According to DFT-PBE, BaNb<sub>7</sub>O<sub>9</sub> (P4/mmm, no. 123) has a formation enthalpy of -2.28 eV/atom.
At the r²SCAN+U level, NiPuCl6 (R-3) shows a calculated smallest direct band-gap energy E<sub>g</sub>,dir of 1.12 eV.
At the G0W0 from r²SCAN level, β-Mg<sub>3</sub>As<sub>2</sub> (P-3m1, no. 164) (start: r²SCAN) shows a minimum over k of E<sub>c</sub>(k) − E<sub>v</sub>(k) in r2SCAN-based G0W0 of 2.16 eV and a minimum direct gap minus fundamental gap from G0W0 on top of r2SCAN of 0.19 eV. In the lab, Mg3As2 (cubic, Ia-3) shows a band gap of 2.6 eV.
According to DFT-r2SCAN, YbAgSb (P6<sub>3</sub>mc, no. 186) has a formation enthalpy of -0.77 eV/atom.
At the r²SCAN+U level, Ba<sub>2</sub>NiCoO<sub>6</sub> (C2/m, no. 12) shows a calculated smallest direct band-gap energy E<sub>g</sub>,dir of 1.43 eV.
At the r²SCAN+rVV10 level, TlCu<sub>2</sub>InSe<sub>4</sub> (I-4, no. 82) shows a D<sub>calc</sub> of 6.40 g/cm³, an E<sub>hull</sub> (compound itself excluded from the hull) of 21 meV/atom and a cohesive energy (E<sub>coh</sub>) of 3.42 eV/atom.
According to r²SCAN+D4, beta-HfNBr (R-3m, no. 166) has a net spin moment of 0.00 μB/atom.
According to r²SCAN+rVV10, Tl2Cu2HfSe4 (P42/mcm) has a formation enthalpy of -0.72 eV/atom.
At the DFT-r2SCAN level, CaFe<sub>2</sub>Ge<sub>2</sub> (C2/m, no. 12) shows a D<sub>calc</sub> of 5.75 g/cm³, an E<sub>hull</sub> (compound itself excluded from the hull) of 51 meV/atom and a cohesive energy (E<sub>coh</sub>) of 4.14 eV/atom.
According to DFT-r2SCAN, BaCu4S3 (Cmcm) has a formation enthalpy of -0.79 eV/atom.
According to r²SCAN+rVV10, Na<sub>3</sub>VSe<sub>4</sub> (I-43m, no. 217) has a formation enthalpy of -1.07 eV/atom.
At the DFT-PBE level, thortveitite (Sc2Si2O7) (C2/m) shows a formation enthalpy of -3.15 eV/atom.
At the DFT-HSE06 level, RbICl<sub>4</sub> (I4/mcm, no. 140) shows a calculated smallest direct band-gap energy E<sub>g</sub>,dir of 3.33 eV.
According to r²SCAN+D4, SbSe<sub>2</sub>Br<sub>7</sub> (P-1, no. 2) has an atomic volume of 34.1 A^3/atom.
At the r²SCAN+rVV10 level, Cd2PtS4 (Cmmm) shows a net spin moment of 0.00 μB/atom.
According to HSEsol, CuPS (Imm2, no. 44) has a formation enthalpy of -0.30 eV/atom.
At the DFT-PBE level, La<sub>2</sub>CoTiO<sub>6</sub> (P2<sub>1</sub>/c, no. 14) shows a D<sub>calc</sub> of 6.39 g/cm³, an E<sub>hull</sub> (compound itself excluded from the hull) of 74 meV/atom and a cohesive energy (E<sub>coh</sub>) of 6.58 eV/atom.
According to DFT-r2SCAN, Li<sub>3</sub>Ga<sub>2</sub>AlO<sub>6</sub> (C2/m, no. 12) has a formation enthalpy of -2.44 eV/atom.
According to the free ion's multiplets, Sm<sub>3</sub>ZrBi<sub>5</sub> (P6<sub>3</sub>/mcm, no. 193) has a free-ion μ<sub>eff</sub> of the f ion at 300 K of 1.6 μB.
According to r²SCAN+rVV10, Ag<sub>2</sub>TiBr<sub>6</sub> (R3, no. 146) has a formation enthalpy of -0.90 eV/atom.
According to DFT-r2SCAN, SrAc<sub>2</sub>HfO<sub>6</sub> (P2<sub>1</sub>/c, no. 14) has a net spin moment of 0.00 μB/atom.
According to DFT-PBE, La5Ge3As (P63/mcm) has a net spin moment of 0.00 μB/atom.
According to r²SCAN+rVV10, Cs<sub>2</sub>LiAlF<sub>6</sub> (Fm-3m, no. 225) has a calculated E<sub>gap</sub> of 8.25 eV.
At the DFT-r2SCAN level, Th<sub>2</sub>FeSb<sub>2</sub> (Pn-3m, no. 224) shows a net spin moment of 0.00 μB/atom.
According to DFT-HSE06, K3TmV2O8 (P-3m1) (remark: 4f levels left out) has a calculated smallest direct band-gap energy E<sub>g</sub>,dir of 5.10 eV.
According to DFT-PBE, rock-salt LaTe (compare: elements) has a bandgap (GGA-PBE) of 0.00 eV. In experiments on it, the band gap is 0 eV (NaCl type, a metal, no gap).
At the DFT (LDA) level, Ta<sub>2</sub>NiSi<sub>2</sub> (Immm, no. 71) (compare: mixture) shows a LDA equilibrium volume of 13.53 A^3/atom and a LDA formation energy of -0.725 eV/atom.
According to r²SCAN+U, Mn<sub>2</sub>SnVO<sub>6</sub> (P1, no. 1) has a formation enthalpy of -2.13 eV/atom.
According to DFT-r2SCAN, Li<sub>3</sub>Mn<sub>2</sub>NiP<sub>3</sub> (P4/nmm, no. 129) has a net spin moment of 0.00 μB/atom.
At the DFT-PBE level, D023 TiAl<sub>3</sub> shows a formation enthalpy of -0.40 eV/atom. As measured, TiAl3 (γ, I4/mmm) has a formation enthalpy of -142.3 kJ/mol.
According to DFT-r2SCAN, Mg8Ti3SiO16 (P-4m2) has an atomic volume of 10.2 A^3/atom.
At the r²SCAN+D4 level, Al(OH)<sub>3</sub> (Cc, no. 9) shows a D<sub>calc</sub> of 2.78 g/cm³ and an E<sub>hull</sub> (compound itself excluded from the hull) of 25 meV/atom. Experimentally, Al(OH)3 (phase not stated) has a density of 2.4 g/cm³ (288 to 298 K).